First-principles data

compound, system, theory, remark, result
amorphous 1:2:1 indium-gallium-zinc oxide, "18 Zn atoms, defect-free, quenched sample 8", DFT-r2SCAN, such values missed their lab check; a learned potential made the glass, mean absolute ⁶⁷Zn quadrupolar coupling constant C_Q over all sites 26.5 MHz; mean absolute ⁶⁷Zn quadrupolar coupling constant C_Q over the 14 sites coordinated by 4 O atoms 26.1 MHz; mean absolute ⁶⁷Zn quadrupolar coupling constant C_Q over the 3 sites coordinated by 5 O atoms 19.6 MHz
amorphous 1:1:2 indium-gallium-zinc oxide, "36 Zn atoms, defect-free, quenched sample 8", HSE06 on r²SCAN geometries, such values missed their lab check; a learned potential made the glass, mean absolute ⁶⁷Zn quadrupolar coupling constant C_Q over all sites 22.3 MHz; mean absolute ⁶⁷Zn quadrupolar coupling constant C_Q over the 29 sites coordinated by 4 O atoms 22.2 MHz; mean absolute ⁶⁷Zn quadrupolar coupling constant C_Q over the 7 sites coordinated by 5 O atoms 22.7 MHz